Computed values

Q: What does RPBE ΔSCF on r2SCAN+rVV10 geometries give for a surface Ta atom (bonded to 5 N, and to F of the adsorbate; 0.7 Å below the adsorbate-free surface's top heavy atom) beside intact adsorbed hexafluorobutadiene on TaN(100) (cubic, clean, distorted) (coverage 0.65 per nm²) (remark: its lab check passed, but had no case like this; the thin slab distorts; the surface is metastable, as it has a lower form; the slab is probably too thin, so it may be 0.4 eV off; at best metastable, as a reacted form is lower)?
A: The Ta 4f7/2 binding energy shift relative to the substrate peak is 0.00 eV.